Computed values

When the reaction NH2NH* → NH2* + NH* on Ir(111) is calculated with rev-vdW-DF2 (remark: not checked against measurements), the ΔE_r (each adsorbed species calculated separately) is -1.06 eV.
When the reaction Mo(CO)6 → Mo(CO)5* + CO* at a full inhibitor layer of bis(dimethylamino)dimethylsilane (bound by SiMe2(NMe2)2 → SiC6H17N2* + ½ H2; 2.0 per nm²) on clean molybdenum (110) surface (A = 1.54 nm² per cell) is calculated with optB88-vdW//r2SCAN+rVV10 (remark: not checked against measurements; the inhibitors move aside, over an unknown barrier), the final-state energy with products adsorbed, relative to reactants at infinite separation is -2.61 eV.